{"compound": "zincblende AlP", "space_group": "F-43m, no. 216", "system": "Zr_{Al} defect, charge +1, no free-carrier scattering", "method": "PBEsol (partly with r²SCAN force constants) + T-matrix and Boltzmann transport", "remark": "the same calculation in r2SCAN missed its lab check on dopants that give free carriers; the defect's scattering is probably a little low; from a small supercell, whose images affect the defect strongly", "threshold defect concentration (lowering the lattice thermal conductivity at 300 K by 10%) [cm⁻³]": 2.2e+18, "threshold defect concentration (lowering the lattice thermal conductivity at 300 K by 50%) [cm⁻³]": 6.5e+19}
{"compound": "amorphous SiO2 with 4.1 OH/nm²", "system": "reaction O-H* + Ru(EtCp)2 → O-Ru(EtCp)* + EtCpH (Ru(EtCp)2 = bis(ethylcyclopentadienyl)ruthenium) at a full inhibitor layer of benzotriazole (bound by benzotriazole + OH* → C6H4N3* + H2O; 2.1 per nm²), 1.45 nm² cell, gas at 10 Pa", "method": "transition-state theory on r²SCAN+rVV10", "remark": "not checked against measurements; one patch of a glass that a learned potential made; the separated products may be too high; the slab has a lower form; with estimated vibrations", "Arrhenius activation energy of desorption of the gaseous product (250 °C) [eV]": 1.00, "log10 of the prefactor of desorption of the gaseous product in s⁻¹ (250 °C)": 17.7, "log10 of the rate constant of desorption of the gaseous product in s⁻¹ (250 °C)": 8.1}
{"compound": "the reaction MoOCl4* → MoOCl3* + Cl* on Si-terminated tetragonal MoSi2(112)", "method": "harmonic transition-state theory on RPBE//rev-vdW-DF2", "remark": "the surface itself rearranges; the barrier may be too low, as DFT didn't follow the whole path; it probably has a faster way to split", "log10 of the forward rate constant in s⁻¹ (200 °C)": 12.1, "log10 of the forward rate constant in s⁻¹ (300 °C)": 12.2, "log10 of the forward rate constant in s⁻¹ (400 °C)": 12.3, "log10 of the backward rate constant in s⁻¹ (300 °C, per site at unit coverages)": 2.8, "log10 of the reaction probability per collision from the gas (300 °C)": 0.0}
{"compound": "MoO(acac)2(OH) adsorbed on Mo(110)", "system": "acac: acetylacetonate", "method": "rev-vdW-DF2", "remark": "some starts fell apart, so it may be short-lived", "net Bader charge on the adsorbate [e]": -3.18, "work function change on adsorption (one adsorbate per 1.75 nm²) [eV]": -0.89, "highest harmonic wavenumber of the adsorbate [cm-1]": 3600}
{"compound": "low-density a-InGaZnO4 model with ρ = 5.53 g·cm⁻³", "system": "O atom (bonded to 1 In, 1 Ga and 1 Zn; 3.62 Å from the defect) at an O vacancy holding two H (charge 0; as two H on metals; the missing O was bonded to 2 In, 1 Ga and 1 Zn; nearest metals Ga at 1.7 Å, Zn at 2.1 Å, In at 2.5 Å, In at 2.8 Å and Ga at 2.9 Å)", "method": "HSE06 on r²SCAN geometries", "remark": "such values missed their lab check; a learned potential made the glass", "quadrupole coupling C_Q of ¹⁷O [MHz]": 6.19}
{"compound": "NH2/NH-terminated amorphous Si3N4 (4.3 NH2/nm², 4.3 NH/nm²)", "system": "reaction N-H* + Ru(tmm)(CO)3 → N-Ru(CO)3(tmm·H)* (Ru(tmm)(CO)3 = tricarbonyl(trimethylenemethane)ruthenium) at a full inhibitor layer of 2,2,6,6-tetramethyl-3,5-heptanedione (enol) (bound by Hthd + NH2* → C11H19O2* + NH3; 1.7 per nm²), 1.16 nm² cell, gas at 10 Pa", "method": "transition-state theory on r²SCAN+rVV10", "remark": "not checked against measurements; from a constrained structure, not a true saddle; its edge-sharing tetrahedra may be unusually reactive; one patch of a glass that a learned potential made; the final products' energy is unknown; the slab has a lower form; with estimated vibrations", "log10 of the net rate per site in s⁻¹, ignoring competing reactions (150 °C)": -46.7, "log10 of the net rate per site in s⁻¹, ignoring competing reactions (250 °C)": -37.8, "log10 of the net rate per site in s⁻¹, ignoring competing reactions (350 °C)": -31.8}
{"compound": "adatom of H on the S face on free-standing monolayer WSSe (Janus 2H)", "method": "r²SCAN+rVV10 with spin–orbit coupling", "remark": "the same atoms are lower as another defect; such values missed their lab check", "transition level above valence band (+1/0) [eV]": 0.89, "transition level below conduction band (+1/0) [eV]": 0.69, "transition level relative to the vacuum level (+1/0) [eV]": -4.53, "transition level above valence band (0/-1) [eV]": 1.58, "transition level below conduction band (0/-1) [eV]": 0.00, "transition level relative to the vacuum level (0/-1) [eV]": -3.84}
{"compound": "dissociative electron attachment to gas-phase SnHF2 yielding SnHF⁻ + F", "method": "CCSD(T)//ωB97X-D3(BJ)", "remark": "not checked against measurements", "thermochemical threshold energy at 0 K [eV]": 2.34}
{"compound": "adsorbed CH3CH2CH2 on Si-terminated NbSi2(10-12)", "method": "rev-vdW-DF2", "shortest bond from adsorbate C to surface Si [Å]": 1.93, "shortest bond from adsorbate C to surface Nb [Å]": 2.69, "shortest bond from adsorbate H to surface Nb [Å]": 2.14, "longest C-C bond length within the adsorbate [Å]": 1.54}
{"compound": "Si(001)-(2×1) with no spectator adsorbates around the reaction site", "system": "reaction CH3* + H* → CH4(g) (recombinative desorption) at facing atoms of two dimer rows (Si-CH3 and Si-H), 2.36 nm² cell", "method": "RPBE//r²SCAN+rVV10", "remark": "r2SCAN+rVV10 missed its lab check on barriers; a bare dimer is flat rather than buckled in some state; a state with two lone dangling bonds may have a lower, spin-polarized form", "activation barrier [eV]": 2.81, "reverse barrier (from the adsorbed products) [eV]": 1.50}
{"compound": "amorphous In-Ga-Zn oxide (In:Ga:Zn = 10:1:1)", "system": "In atom (bonded to 6 O; 2.56 Å from the defect) at interstitial H (charge +1; as a hydroxyl; nearest metals Zn at 2.2 Å, In at 2.6 Å, In at 2.7 Å, In at 2.8 Å and In at 2.9 Å)", "method": "DFT-r2SCAN", "remark": "such values missed their lab check, which had only other elements; a learned potential made the glass", "quadrupole coupling C_Q of ¹¹⁵In [MHz]": 198, "field-gradient asymmetry η": 0.83}
{"compound": "surface reaction CH2NH_ads → CH2_ads + NH_ads over W(110)", "method": "harmonic transition-state theory on rev-vdW-DF2", "remark": "this method missed its lab check on barriers", "log10 of the forward rate constant in s⁻¹ (200 °C)": 6.7, "log10 of the forward rate constant in s⁻¹ (300 °C)": 7.8, "log10 of the forward rate constant in s⁻¹ (400 °C)": 8.7, "log10 of the backward rate constant in s⁻¹ (300 °C, per site at unit coverages)": -3.4, "log10 of the reaction probability per collision from the gas (300 °C)": 0.0}